Simulation summary

Crystal, Space group, System, Functional, Remark, Result
SbF4, P1, -, HSE06+BSE, -, ground-state direct-exciton binding energy 2.387 eV; EX (lowest bright state) 4.123 eV; n(589 nm) with excitonic effects 1.731
Sc6O, "P-31m, no. 162", -1.2% biaxial strain in the (0001) plane, r2SCAN+rVV10, -, average DOS within approximately ±0.2 eV of the Fermi level 1.433 states/eV per atom
CoPt2AgAl4, Pmmm, -, r2SCAN meta-GGA, -, calculated electronic band gap 0.00 eV
Ta5Mo2, "C2/m, no. 12", -, r2SCAN meta-GGA, -, bulk modulus K 220 GPa
ordered HfSi0.5Ge0.5O4, "I-4m2, no. 119", -, DFT (PBEsol), -, volume per atom 11.1 Å³/atom
YSeCl, Pmmn, -, HSE06+D3, doubtful, hole eff. mass (directional harmonic avg.) 0.688 m₀
SrMg2Ag2, "I4/mmm, no. 139", -, MS-PBEl, -, volume per atom 25.4 Å³/atom
TiTaGe, "P4/nmm, no. 129", on the lattice of HfTaGe, rSCAN, -, average DOS within approximately ±0.2 eV of the Fermi level 0.557 states/eV per atom